{"compound": "adsorbed Mo monomer on S-modified Cu(100) (¼ ML S)", "method": "DFT-PBEsol", "remark": "the same calculation in r2SCAN+rVV10 missed its lab check on metal adatoms; the adatom is metastable, as it's lower once it enters or rearranges the surface; functionals disagree on its spin; the added element's arrangement is assumed", "atomic adsorption energy with respect to the isolated atom (negative means binding) [eV]": -4.299}